Computed values

Formula  Space group  System  Method  Remark  Result
RuVBaO6  P312  -  r2SCAN  not the ground state  hole eff. mass (directional harmonic avg.) 1.217 mₑ; largest local spin magnetic moment μ_spin 1.730 μB
In3AuTi4  P4/mmm  (110) surface, 10.4 Å film  HSE06  -  computed band-gap energy 0.0 eV
La4CaN4  I4/m  (100) surface, 8.2 Å film  PBEsol  -  near-Fermi-level density of states (DOS, window half-width ≈ 0.2 eV) 0.437 states/eV per atom
RhFe4Ta  F-43m  Ru dopant on a Fe site (Ru(Fe)), 1 in 16  HSE06  doubtful: it includes the strain energy of another functional's geometry  energy of substitution -0.3 eV
Cr8MoVNb2  P-4m2  -  MS-PBEl  -  near-Fermi-level density of states (DOS, window half-width ≈ 0.4 eV) 1.147 states/eV per atom
Ag2Pd6Pt  C2/m  (100) surface, 8.3 Å film  r2SCAN  -  vacuum work function 4.7 eV
GaY3Se4S2  P1  -  HSE06  -  E_mix (ref. Y3GaS6 and Y3GaSe6, both Cmc21) 6.029 meV atom⁻¹
BaPb2S3  P-3m1  neutral Pb-on-S antisite (next to 6 Pb), 24-atom cell, from the pure elements  HSE06  doubtful: it includes the strain energy of another functional's geometry  formation enthalpy 3.6 eV
InAgPtSc  F-43m  (110) surface, 9.3 Å film  r²SCAN+SOC  -  vacuum work function 4.2 eV
Ba2PtAs2  C2/m  (010) surface, 6.4 Å film  HSE06  doubtful: it includes the strain energy of another functional's geometry  surface energy σ 0.7 J m⁻²
GaZnAg6  P4/mmm  Cd dopant on a Ga site (Cd(Ga)), 1 in 4  PBEsol  -  energy of substitution -0.1 eV
Ni2AuAgSn4  C2/m  neutral Sn vacancy (next to 1 Ag, 2 Au and 3 Ni), 32-atom cell, from the pure elements  PET-OMat-S (machine-learned potential)  -  formation enthalpy 1.6 eV
VO2  I4/m  (100) surface, 15.0 Å film  HSE06  doubtful: it includes the strain energy of another functional's geometry  surface energy σ 0.5 J m⁻²
SnPd2Sc2  P4/mbm  -  HISS  -  near-Fermi-level density of states (DOS, window half-width ≈ 0.4 eV) 0.405 states/eV per atom
Zn3Hg3S4Se2  Pmm2  neutral H interstitial (H(i)), 24-atom cell  r2SCAN  -  maximum atomic displacement in the host lattice 1.615 angstrom
InCo2Ti2  P4/mbm  -  PBEsol  without LO-TO splitting  highest optical phonon frequency at Γ 285 cm^-1
FeGe2  -  (100) film, about 9 Å thick, with Pb for the outermost Ge  r2SCAN  doubtful  vacuum work function 3.8 eV
AlZnPd4Zr2  P-3m1  (10-10) surface, 7.4 Å film  r2SCAN  -  nearest-neighbor distance averaged over all atoms 2.570 angstrom; distance between the top and bottom atomic planes of the slab 6.035 angstrom; closest atom–atom distance 2.514 angstrom
Zn2Cd3SeTe4  F222  -  r2SCAN  -  computed maximum gap around the Fermi energy 1.211 eV; computed E_gap (HOMO-LUMO) 1.211 eV
CuMo  P4/mmm  (110) surface, 9.1 Å film  HISS  -  near-Fermi-level density of states (DOS, window half-width ≈ 0.2 eV) 0.646 states/eV per atom
Zr3Sr2O8  C2/m  (110) surface, 11.2 Å film  r2SCAN  -  EA 1.5 eV
La2YBiTe2  C2  -  PBEsol  -  near-Fermi-level density of states (DOS, window half-width ≈ 0.4 eV) 0.575 states/eV per atom; G_VRH 28.03 GPa; VRH Young's modulus 72.84 GPa; E_mix (ref. Y3BiTe2 and La3BiTe2, both Immm) 9.803 meV atom⁻¹; Voigt-Reuss-Hill Poisson ratio ν_VRH 0.299; polycrystalline P-wave velocity 3.690 km/s
K2N2Cl  C2/m  (010) surface, 10.5 Å film  PBEsol  -  surface energy σ 0.2 J m⁻²
HfBi2FeO6  P21/c  -  HSE06  -  net magnetic moment μ 0.4 μ_B/atom